Computed values

At the HSE level, N_O with added H near the a-Al2O3/a-InGa3Zn2O8 interface (0.2 Å into the a-InGa3Zn2O8 from interface 1) (remark: one site in one model; the passivant doesn't stay bonded at the defect; includes a wider rearrangement of the stack; an unsure charge correction; its depth differs with its charge; this method missed its lab check) shows an E_t − E_v (+6/+4), a-InGa3Zn2O8 of 1.67 eV.
According to TASK, nitrogen on the oxygen site near the interface of a-HfO2 on a-InGa3Zn2O8 (z = 0.6 Å into a-InGa3Zn2O8 (z = 0 at interface 1), bonding neighbors: 1 Ga, 1 Hf, 1 Zn) (remark: one site in one model; a metastable level in HSE06; includes a wider rearrangement of the stack; not converged with the cell's size; the same calculation in HSE06 missed its lab check) has an E_t − E_v (+4/+3), a-InGa3Zn2O8 of 1.31 eV.